Simulation summary

## β-quartz silicon(IV) oxide
SevenNet-l3i5 (machine-learned potential) results
total-energy difference E − E_P6322: 8.47 meV per atom